Simulation summary

Formula & Space group & Case & Method & Remark & Result \\
\hline
Mo4TaHf3C8 & P6_3/mmc & compare: mixture & PBEsol against the same mixture relaxed again & - & energy above the competing phase assemblage at the GGA-PBEsol level 25 meV per atom \\
GdO(21-30) & P6_3/mmc & - & r2SCAN+rVV10 & - & electron work function 2.9 eV \\
K3VO4 & I-42m & - & r²SCAN & - & net spin moment 0.0 μB/atom \\
PtFe2B2(101) & Cmmm & - & r²SCAN & - & electron work function 5.0 eV \\
LiGe4Se & P-3m1 & - & HSE06 & - & calculated min. direct gap 0.44 eV \\
BiCuK2 & Cmcm & - & r²SCAN & - & density 4.27 g/cm^3; energy relative to competing phases 71 meV per atom; cohesive energy 2.28 eV atom⁻¹ \\
MnBe2Y2Si2O10 & P2_1/c & - & r2SCAN+U & - & average volume per atom 10 Å^3/atom \\
CuPdFe2(100) & P4mm & - & r²SCAN & - & electron work function 4.2 eV \\
Na3Er2IrS6 & C2/m & - & the study of doping limits (r2SCAN, against HSE06's band edges) & - & lowest Fermi level attainable by p-type doping, referenced to the VBM -0.17 eV; depth of the n-type pinning level below the bottom of the conduction band 1.58 eV \\
Ir2GeSi(101) & Pmn2_1 & slab: large & r²SCAN & - & ΔE_ads(H2O) at the r²SCAN level -0.67 eV; ΔE_ads(NH3) at the r²SCAN level -1.15 eV; r²SCAN relative adsorption energy ΔΔE_ads(H2O − NH3) 0.48 eV \\
Pt8La2As(010) & Amm2 & - & the study of adsorption in HSE06 (starting from r2SCAN's structures) & - & DFT-HSE06 adsorption energy of atomic hydrogen -1.05 eV \\
Zn8Ni8B & I4/mmm & slab: large & r²SCAN & +0.72 eV on another face & r²SCAN relative adsorption energy ΔΔE_ads(H2O − NH3) 0.31 eV \\
Zn16Ca7GeSb16(20-1) & C2/m & - & r²SCAN & - & surface energy σ 0.5 J/m^2 \\
Mo6HfS14Cl12 & P-3m1 & - & HSE06 & - & calculated VBM–CBM gap 2.9 eV \\
AlLiNaCsO3 & Ama2 & - & r²SCAN & - & net spin moment 0.0 μB/atom \\
RuNi4La(131) & Cmmm & - & r²SCAN & - & electron work function 3.8 eV \\
Sn8In16Zn7MnSb31I & P1 & - & r2SCAN+rVV10 & - & density 5.64 g/cm^3; energy relative to competing phases 35 meV per atom; cohesive energy 2.83 eV atom⁻¹; Fermi-level density of states 0.00 per eV per atom \\
H-LaBO3 & P2_1/m & - & r²SCAN & - & surface energy weighted by Wulff facet area fractions 0.68 J/m^2; percentage of total facet area from the dominant form in the equilibrium morphology 57 %; flatness of the equilibrium crystal habit 1.35; Wulff shape elongation 1.09; sphericity (Wulff construction) 0.82; energy of formation for a particle 5 nanometres in size -3.247 eV atom⁻¹ \\
GaNiCoFe & F-43m & - & r²SCAN & - & density 8.60 g/cm^3; cohesive energy 4.48 eV atom⁻¹; Fermi-level density of states 0.451 per eV per atom \\
MgZnAl4O8 & R-3m & - & r²SCAN & - & density 4.10 g/cm^3; cohesive energy 5.95 eV atom⁻¹ \\
MgPtMoO6 & P312 & - & r²SCAN & - & formation energy from the elements -1.7 eV atom⁻¹ \\
TiZr3Ba8Se2S14 & Cmmm & light: sun, lifetime: 1, gap: HSE06, bands: semilocal & AMSET (on r2SCAN's bands) & - & electron drift mobility in the PV cell 51.0 cm² V⁻¹ s⁻¹; hole mobility (μh) of the cell's absorber 8.3 cm² V⁻¹ s⁻¹ \\
Bi2Si4O11 & P2/c & - & r²SCAN & - & formation energy from the elements -2.5 eV atom⁻¹ \\
W2PdN3 & P-6m2 & - & r²SCAN & - & net spin moment 0.0 μB/atom \\
YLaO3 & Ibca & - & HSE06 & - & net spin moment 0.0 μB/atom \\
LuLaO3 & R-3 & - & HSE06 & - & average volume per atom 16 Å^3/atom \\
KBa7V4O16TeI & P1 & - & r²SCAN & - & modulus of rigidity 16 GPa; E-modulus 41 GPa \\
BiO2 & C2/c & - & r2SCAN+rVV10 & - & net spin moment 0.0 μB/atom \\
Be2GeSiN4 & Pc & B on Ge's site & r2SCAN, against HSE06's band edges & - & donor level below the CBM 5.16 eV; acceptor ionization energy 0.90 eV; ionisation energy of the defect's deepest level with respect to the closer band edge 0.90 eV \\
AlPt4Sc & I4/mmm & - & r²SCAN & - & net spin moment 0.0 μB/atom \\
Be3Cu28Ge5 & P31m & - & LDA & - & formation energy from the elements 0.0 eV atom⁻¹ \\
W2ULi2O10 & P-1 & - & r²SCAN & - & modulus of rigidity 22 GPa; E-modulus 53 GPa \\